[RPBE] single Mo adatom on clean IrO2(110), no reaction with the surface (remark: the same calculation in r2SCAN+rVV10 missed its lab check; may include a change of the surface itself; rests on an intact structure that is metastable against reacting with the surface; the thin slab distorts): adatom adsorption energy vs. free atom, sign chosen so that positive means bound = 4.32 eV
[RPBE] Re/Ir(111) (single adatom), no reaction with the surface (remark: the same calculation in r2SCAN+rVV10 missed its lab check): adatom adsorption energy vs. free atom, sign chosen so that positive means bound = 4.88 eV
[RPBE] single Re adatom on bare CoSi2(111), ending in a Si-Co-Si trilayer, no reaction with the surface (remark: the same calculation in r2SCAN+rVV10 missed its lab check): adatom adsorption energy vs. free atom, sign chosen so that positive means bound = 6.40 eV